Compound & Space group & System & Functional & Remark & Surface energy [J/m²] \\
\hline
YNi$_{4}$B (10$\bar{1}$1) surface & P6/mmm & ISPIN = 1 & GGA-PBEsol & - & 2.27 \\
AgBiTi$_{2}$O$_{6}$ (02$\bar{2}$1) surface & R3 & - & r²SCAN & - & 0.82 \\
Ba3Zr2O7 & I4/mmm & (001) surface & r²SCAN & - & 0.59 \\
Mn2GaCr3Se8 & R-3m & (01-15) surface & r²SCAN & perhaps lowered by a distortion & 0.70 \\
W$_{3}$Al (110) surface & Fm$\bar{3}$m & - & r²SCAN & - & 2.64 \\
Zn2TiGeN4 & I-4 & (001) surface & r²SCAN & may be polar & 2.17 \\
MgSnN$_{2}$ (210) surface & Pna2$_{1}$ & - & r²SCAN & may be polar & 1.88 \\
(C$_{2}$H$_{6}$)(CH$_{4}$)(HCl)$_{2}$(PCl$_{2}$F) & P1 & (111) face & r2SCAN+rVV10 & perhaps lowered by a distortion & 0.09 \\